An ultrathin sheet of monoclinic AgBrCl (Cm) (4 ML) was studied in optB86b-vdW, where its density of states within about 0.2 eV of the Fermi level equals 0.712 states/eV per atom. Within HSE03, a (110) slab of tetragonal CaSc4Ga5 (P4/mmm) (film thickness 9.5 Å) is found to have a density of states within about 0.2 eV of the Fermi level of 0.442 states/eV per atom. Within HSE06, a slab cut parallel to the (11-20) plane of Mg2LaZn2Sn2 (around 9 Å in thickness, indices relative to the ordered structure's axes, outermost Mg exchanged for In) is found to have a density of states within about 0.2 eV of the Fermi level of 0.261 states/eV per atom. Within SOGGA, tetragonal ZrPd3 (I4/mmm) is found to have a density of states within about 0.2 eV of the Fermi level of 0.391 states/eV per atom, a mean Fermi velocity of 4.641 10⁵ m/s, a shear modulus (Hill average) of 83.04 GPa, a Young's modulus (Hill average) of 218.5 GPa, an elastic constant C11 of 263.1 GPa and an elastic constant C12 of 164.3 GPa. YSc2S3 (P-3m1) was studied in r²SCAN+SOC, where its density of states within about 0.2 eV of the Fermi level equals 0.473 states/eV per atom. Within r²SCAN+SOC, a (001) slab of tetragonal Sn3Sb2As (I4/mmm) (film thickness 17.9 Å) (remark: doubtful) is found to have a density of states within about 0.2 eV of the Fermi level of 0.448 states/eV per atom. A (110) slab of monoclinic In5Sn6 (C2/m) (film thickness 5.4 Å) was studied in LDA, where its density of states within about 0.2 eV of the Fermi level equals 0.510 states/eV per atom. A (100) slab of tetragonal Nb2MoGa2 (P4/mbm) (film thickness 6.7 Å) was studied in PBEsol, where its density of states within about 0.2 eV of the Fermi level equals 0.896 states/eV per atom. A (010) slab of orthorhombic LaNi2Al5 (Immm) (film thickness 17.5 Å) was studied in r²SCAN, where its density of states within about 0.2 eV of the Fermi level equals 0.381 states/eV per atom. Within r²SCAN+rVV10, a (11-20) slab of trigonal CoAuIn3 (P3m1) (film thickness 4.5 Å) is found to have a density of states within about 0.2 eV of the Fermi level of 0.752 states/eV per atom. Within r²SCAN, the (100) surface of MnCoGa (I4mm) (5.9 Å film) is found to have a density of states within about 0.2 eV of the Fermi level of 0.378 states/eV per atom, a spin polarisation near the Fermi level of 6.04 % and a largest spin moment on one atom of 4.014 μB. Within HSE06, the (100) surface of UIr2Si2 (P4/nmm) (6.1 Å film) (remark: not the ground state) is found to have a density of states within about 0.2 eV of the Fermi level of 0.440 states/eV per atom, a spin polarisation near the Fermi level of 4.06 % and a largest spin moment on one atom of 2.462 μB. Within PBEsol, a slab cut parallel to the (001) plane of CrIr2 (film thickness ca. 8 Å, {0001} surface in the underlying hexagonal setting) is found to have a density of states within about 0.2 eV of the Fermi level of 1.141 states/eV per atom. A (010) slab of orthorhombic Rb2TiF5 (Immm) (film thickness 15.8 Å) was studied in PBEsol, where its density of states within about 0.2 eV of the Fermi level equals 0.405 states/eV per atom, its spin polarisation near the Fermi level equals 94.64 % and its largest spin moment on one atom equals 0.792 μB. A slab cut parallel to the (100) plane of Ti2WB2 (around 9 Å in thickness, indices relative to the ordered structure's axes, outermost Ti exchanged for Hf) was studied in HSE06, where its density of states within about 0.2 eV of the Fermi level equals 0.389 states/eV per atom. Within HSE06, a (001) slab of orthorhombic Au5Cu6Zn (Immm) (film thickness 11.8 Å) (remark: doubtful) is found to have a density of states within about 0.2 eV of the Fermi level of 0.269 states/eV per atom.